DFT results

lone Zn atom on a substrate-free pristine 1T-PtSe₂ single layer was studied in rev-vdW-DF2 on r2SCAN+rVV10 geometries (remark: not checked against measurements; a trap on the path costs more to leave), where its through-sheet diffusion barrier from where the atom lands equals 1.71 eV.
one Nb atom on free-standing monolayer 1H-WS2 with two S vacancies, one in each face and as close as they can be was studied in r2SCAN+rVV10 (remark: not checked against measurements), where its through-sheet diffusion barrier from where the atom lands equals 4.16 eV.
Within HSE06+rVV10 on r2SCAN+rVV10 geometries, a single Bi adatom on freestanding 1H-MoS₂ monolayer with a vertical O_S + O_S substitutional pair (remark: not checked against measurements; assumes that the spin changes freely) is found to have a through-sheet diffusion barrier from where the atom lands of 6.33 eV.
Within rev-vdW-DF2 on r2SCAN+rVV10 geometries, one Cr atom on substrate-free graphene with a complex of one C vacancy and 3 N substitutionals on its rim sites (remark: not checked against measurements; the saddle is unconfirmed; leaving the opening costs more) is found to have a through-sheet diffusion barrier from where the atom lands of 1.79 eV.
Within HSE06+rVV10 on r2SCAN+rVV10 geometries, one copper atom on an unsupported 1H-WS₂ monolayer with two neighbouring sulfur vacancies on the upper side (remark: not checked against measurements) is found to have a crossing barrier from the upper face to the lower face, with the landed adatom as initial state of 4.54 eV and an energy barrier for penetration through the sheet from below, measured from the landing site of 3.34 eV.
Within HSE06+rVV10 on r2SCAN+rVV10 geometries, free-standing h-BN monolayer with one hexagonal ring removed and its 6 rim atoms each terminated with one H, plus one Mg adatom (remark: not checked against measurements) is found to have a through-sheet diffusion barrier from where the atom lands of 2.07 eV.
Within rev-vdW-DF2 on r2SCAN+rVV10 geometries, one Ag atom on free-standing monolayer 1T-HfSe2 with one Se vacancy in the upper face (remark: not checked against measurements) is found to have a crossing barrier from the upper face to the lower face, with the landed adatom as initial state of 2.28 eV and an energy barrier for penetration through the sheet from below, measured from the landing site of 0.43 eV.
Within RPBE on r2SCAN+rVV10 geometries, one Pd atom on free-standing monolayer 1T-TiS2 with two S vacancies, one in each face and as close as they can be (remark: not checked against measurements; the empty opening is metastable; a trap on the path costs more to leave; assumes that the spin changes freely) is found to have a through-sheet diffusion barrier from where the atom lands of 0.24 eV.
Within r2SCAN+rVV10, one zinc atom on an unsupported 1H-WSe₂ monolayer with two neighbouring selenium vacancies on the upper side (remark: not checked against measurements) is found to have a crossing barrier from the upper face to the lower face, with the landed adatom as initial state of 2.89 eV, an energy barrier for penetration through the sheet from below, measured from the landing site of 2.11 eV and a through-plane migration barrier across the sheet from the deepest site of 2.91 eV.
one Hf atom on free-standing pristine monolayer 1T-PtSe2 was studied in rev-vdW-DF2 on r2SCAN+rVV10 geometries (remark: not checked against measurements; may not be converged), where its through-sheet diffusion barrier from where the atom lands equals 1.35 eV.
free-standing monolayer 1H-MoS₂ with three empty S columns encircling one ring and one adsorbed Al atom was studied in HSE06+rVV10 on r2SCAN+rVV10 geometries (remark: not checked against measurements; leaving the opening costs more), where its through-sheet diffusion barrier from where the atom lands equals 1.01 eV.
free-standing h-BN monolayer with one hexagonal ring removed and its 6 rim atoms each terminated with one H, plus one Al adatom was studied in RPBE on r2SCAN+rVV10 geometries (remark: not checked against measurements), where its through-sheet diffusion barrier from where the atom lands equals 0.91 eV.